{"compound": "SiMe3F adsorbed on α-cristobalite SiO2(101) with 4.9 single silanols per nm²", "system": "molecularly adsorbed at 0.61 per nm²", "method": "r2SCAN+rVV10", "shortest hydrogen bond donated by surface O-H groups, H···F distance [Å]": 1.78, "largest change in Si-F bond length on adsorption [Å]": 0.035}